Simulation summary

## strontium silver phosphide (SrAgP) (P6₃/mmc), Agᵢ center
HSE06 results
remark: further charges may be stable
(-/+) charge transition level above the VBM: 0.26 eV
(-/+) charge transition level below the CBM: 0.63 eV